Simulation summary

When Zn$_{2}$YP$_{2}$ (P-3m1, no. 164) is calculated with DFT (r2SCAN), the shear modulus is 41.2 GPa, the Young's modulus is 107 GPa, the Poisson ratio is 0.30, the density is 5.06 g/cm³, the hydrostatic bulk modulus is 90.2 GPa and the universal anisotropy index is 0.50.
We ran DFT (r2SCAN) on TlPbAs3S6 (Fdd2) and found that its bulk over shear modulus is 1.90, its longitudinal sound speed is 2.53 km/s, its transverse sound speed is 1.41 km/s, its mean sound speed is 1.57 km/s, its Debye temperature is 158 K and its minimum lattice thermal conductivity is 0.34 W/(m K).
When Al(IO3)3 (P63) is calculated with DFT (r2SCAN), the r2SCAN gap without the coupling is 4.00 eV.
We ran DFT (r2SCAN) on Al$_{2}$CuZr$_{2}$ (C2/m, no. 12) (remark: metallic, and in good metals electrons carry most of the heat) and found that its bulk over shear modulus is 1.74, its longitudinal sound speed is 6.20 km/s, its transverse sound speed is 3.54 km/s, its mean sound speed is 3.93 km/s, its Debye temperature is 446 K and its minimum lattice thermal conductivity is 1.1 W/(m K).